First-principles data

PBEsol gives Hf3VN in Cmcm a bulk modulus B of 162 GPa. PET-MAD-S 1.6 (machine-learned potential) gives Ag2Cu2AlInGa2Se4Te4 in C2 a bulk modulus B of 51 GPa.